Computed values

compound; symmetry; theory; result
AuRhO2; P63/mmc; r²SCAN + SOC; "spin-orbit-induced spin splitting in the valence band 0.00 meV; valence-band linear Rashba/Dresselhaus spin-splitting coefficient 0.00 eV Å; conduction-band spin splitting Δc 0.00 meV; spin-splitting coefficient αCB 0.00 eV Å"
monoclinic As2InNa3; P2_1/c, no. 14; r²SCAN + SOC; "spin-orbit-induced spin splitting in the valence band 0.00 meV; valence-band linear Rashba/Dresselhaus spin-splitting coefficient 0.00 eV Å; conduction-band spin splitting Δc 0.00 meV; spin-splitting coefficient αCB 0.00 eV Å"
CeTi2O6; C2/c; r²SCAN + SOC; "spin-orbit-induced spin splitting in the valence band 0.00 meV; valence-band linear Rashba/Dresselhaus spin-splitting coefficient 0.00 eV Å; conduction-band spin splitting Δc 0.00 meV; spin-splitting coefficient αCB 0.00 eV Å"
tetragonal Cl7Cs2KSr2; I4/mmm, no. 139; r²SCAN + SOC; "spin-orbit-induced spin splitting in the valence band 0.00 meV; valence-band linear Rashba/Dresselhaus spin-splitting coefficient 0.00 eV Å; conduction-band spin splitting Δc 0.00 meV; spin-splitting coefficient αCB 0.00 eV Å"
orthorhombic ClScTe; Pmmn, no. 59; r²SCAN + SOC; "spin-orbit-induced spin splitting in the valence band 0.00 meV; valence-band linear Rashba/Dresselhaus spin-splitting coefficient 0.00 eV Å; conduction-band spin splitting Δc 0.00 meV; spin-splitting coefficient αCB 0.00 eV Å"
rhombohedral K2Mo3O12Ti; R-3m, no. 166; r²SCAN + SOC; "spin-orbit-induced spin splitting in the valence band 0.00 meV; valence-band linear Rashba/Dresselhaus spin-splitting coefficient 0.00 eV Å; conduction-band spin splitting Δc 0.00 meV; spin-splitting coefficient αCB 0.00 eV Å"
orthorhombic N2O3Ti3; Cmc2_1, no. 36; r²SCAN + SOC; "spin-orbit-induced spin splitting in the valence band 0.00 meV; conduction-band spin splitting Δc 2 meV"
monoclinic Br6InRh; C2, no. 5; r²SCAN + SOC; "spin-orbit-induced spin splitting in the valence band 7 meV; conduction-band spin splitting Δc 4 meV; spin-splitting coefficient αCB 0.05 eV Å"
monoclinic Ga2Te3; C2/m, no. 12; r²SCAN + SOC; "spin-orbit-induced spin splitting in the valence band 0.00 meV; valence-band linear Rashba/Dresselhaus spin-splitting coefficient 0.00 eV Å; conduction-band spin splitting Δc 0.00 meV; spin-splitting coefficient αCB 0.00 eV Å"
cubic Au3Lu3Sb4; I-43d, no. 220; r²SCAN + SOC; "spin-orbit-induced spin splitting in the valence band 2 meV; conduction-band spin splitting Δc 0.00 meV"
trigonal ordered Cs1.5K0.5MgCl4; P-3m1, no. 164; r²SCAN + SOC; "spin-orbit-induced spin splitting in the valence band 0.00 meV; valence-band linear Rashba/Dresselhaus spin-splitting coefficient 0.00 eV Å; conduction-band spin splitting Δc 0.00 meV; spin-splitting coefficient αCB 0.00 eV Å"
rhombohedral B2BaGa2O7; R32, no. 155; r²SCAN + SOC; "spin-orbit-induced spin splitting in the valence band 6 meV; conduction-band spin splitting Δc 0.00 meV"
orthorhombic O2TeY2; Fddd, no. 70; r²SCAN + SOC; "spin-orbit-induced spin splitting in the valence band 0.00 meV; valence-band linear Rashba/Dresselhaus spin-splitting coefficient 0.00 eV Å; conduction-band spin splitting Δc 0.00 meV; spin-splitting coefficient αCB 0.00 eV Å"
tetragonal Ag2CaO4; I4_1/a, no. 88; r²SCAN + SOC; "spin-orbit-induced spin splitting in the valence band 0.00 meV; valence-band linear Rashba/Dresselhaus spin-splitting coefficient 0.00 eV Å; conduction-band spin splitting Δc 0.00 meV; spin-splitting coefficient αCB 0.00 eV Å"
Cs2KP; P63/mmc; r²SCAN + SOC; "spin-orbit-induced spin splitting in the valence band 0.00 meV; valence-band linear Rashba/Dresselhaus spin-splitting coefficient 0.00 eV Å; conduction-band spin splitting Δc 0.00 meV; spin-splitting coefficient αCB 0.00 eV Å"
monoclinic N2PtS2; C2/m, no. 12; r²SCAN + SOC; "spin-orbit-induced spin splitting in the valence band 0.00 meV; valence-band linear Rashba/Dresselhaus spin-splitting coefficient 0.00 eV Å; conduction-band spin splitting Δc 0.00 meV; spin-splitting coefficient αCB 0.00 eV Å"
trigonal CsHKP; P3m1, no. 156; r²SCAN + SOC; "spin-orbit-induced spin splitting in the valence band 22 meV; conduction-band spin splitting Δc 0.00 meV"
orthorhombic Cd2O8UW; Cmmm, no. 65; r²SCAN + SOC; "spin-orbit-induced spin splitting in the valence band 0.00 meV; valence-band linear Rashba/Dresselhaus spin-splitting coefficient 0.00 eV Å; conduction-band spin splitting Δc 0.00 meV; spin-splitting coefficient αCB 0.00 eV Å"
monoclinic Cl6K2Th; P2_1/c, no. 14; r²SCAN + SOC; "spin-orbit-induced spin splitting in the valence band 0.00 meV; valence-band linear Rashba/Dresselhaus spin-splitting coefficient 0.00 eV Å; conduction-band spin splitting Δc 0.00 meV; spin-splitting coefficient αCB 0.00 eV Å"
Rb2LiSbF6; Fm-3m; r²SCAN + SOC; "spin-orbit-induced spin splitting in the valence band 0.00 meV; valence-band linear Rashba/Dresselhaus spin-splitting coefficient 0.00 eV Å; conduction-band spin splitting Δc 0.00 meV; spin-splitting coefficient αCB 0.00 eV Å"
C6H18MgN4O12S2; P-1; r²SCAN + SOC; "spin-orbit-induced spin splitting in the valence band 0.00 meV; valence-band linear Rashba/Dresselhaus spin-splitting coefficient 0.00 eV Å; conduction-band spin splitting Δc 0.00 meV; spin-splitting coefficient αCB 0.00 eV Å"
monoclinic Hf2N6Na3Np; C2/m, no. 12; r²SCAN + SOC; "spin-orbit-induced spin splitting in the valence band 0.00 meV; valence-band linear Rashba/Dresselhaus spin-splitting coefficient 0.00 eV Å; conduction-band spin splitting Δc 0.00 meV; spin-splitting coefficient αCB 0.00 eV Å"
monoclinic CaO9Sr2Ti3; Pm, no. 6; r²SCAN + SOC; "spin-orbit-induced spin splitting in the valence band 0.00 meV; conduction-band spin splitting Δc 0.00 meV"
monoclinic BS3Sn; P2_1/c, no. 14; r²SCAN + SOC; "spin-orbit-induced spin splitting in the valence band 0.00 meV; valence-band linear Rashba/Dresselhaus spin-splitting coefficient 0.00 eV Å; conduction-band spin splitting Δc 0.00 meV; spin-splitting coefficient αCB 0.00 eV Å"